DFT results

1. ordered CdSe0.5Te0.5 [#115], -2.25% [001] uniaxial strain: DFT (LDA) E(ε) − E(0) 1.218 meV per atom, uniaxial tensile stress (negative in compression) -0.559 GPa
2. ordered In0.75Ga0.25Se [#160], +1.6% [11-20] uniaxial strain, lateral dimensions fixed: r²SCAN+D3(BJ) E(ε) − E(0) 1.659 meV per atom, uniaxial tensile stress (negative in compression) 1.158 GPa
3. ordered Sn0.6Si0.3Ge0.1 [#160], -1% [11-20] uniaxial strain: MACE-MPA-0 (machine-learned potential) E(ε) − E(0) 0.443 meV per atom, uniaxial tensile stress (negative in compression) -0.486 GPa
4. InGaSSe [#160], -3% (0001) biaxial strain: rev-vdW-DF2 E(ε) − E(0) 15.06 meV per atom, mean in-plane stress σ∥ (positive = tensile) -3.178 GPa
5. AsTe2 [#12], under +4.5% shear between [001] and [010]: DFT-HSE06 (remark: doubtful: this method may have relaxed the cell to another structure than the given one) E(ε) − E(0) -0.277 meV per atom, shear stress 0.172 GPa
6. Ta2O5 [Cmmm], +1% biaxial strain in the (001) plane: DFT-PBEsol E(ε) − E(0) 4.632 meV per atom, mean in-plane stress σ∥ (positive = tensile) 5.626 GPa
7. monoclinic Ga2S3 [Cc], +2.4% biaxial strain in the (001) plane, other dimensions held: DFT-PBEsol E(ε) − E(0) 5.117 meV per atom, mean in-plane stress σ∥ (positive = tensile) 1.478 GPa
8. InAl2P3 [Imm2], -1.2% biaxial strain in the (001) plane: DFT-r2SCAN E(ε) − E(0) 2.532 meV per atom, mean in-plane stress σ∥ (positive = tensile) -1.541 GPa
9. HgPbSe2 [#115], under biaxial strain of +3% in the (110) plane, other dimensions fixed: DFT-r2SCAN E(ε) − E(0) 15.78 meV per atom, mean in-plane stress σ∥ (positive = tensile) 2.263 GPa
10. ordered Ga0.5Al0.5P [#166], +1% (0001) biaxial strain: DFT-r2SCAN E(ε) − E(0) 2.336 meV per atom, mean in-plane stress σ∥ (positive = tensile) 1.845 GPa
11. 4H-Ge, +3.6% (11-20) biaxial strain: HSE12s E(ε) − E(0) 32.71 meV per atom, mean in-plane stress σ∥ (positive = tensile) 5.511 GPa
12. In6NP4As [R3], -2% biaxial strain in the (0001) plane: GFN1-xTB (tight binding) E(ε) − E(0) 7.241 meV per atom, mean in-plane stress σ∥ (positive = tensile) -2.360 GPa